{"formula": "AgInSnTe4", "sg": "I-4", "xc": "r2SCAN+rVV10", "maximum phonon frequency [cm^-1]": 195, "highest LO phonon frequency at Γ [cm^-1]": 195, "average phonon frequency [cm^-1]": 103, "Debye temperature from the mean phonon frequency [K]": 198, "widest gap in the phonon density of states [cm^-1]": 12, "zero-point vibrational energy (ZPVE) [meV atom⁻¹]": 19.2}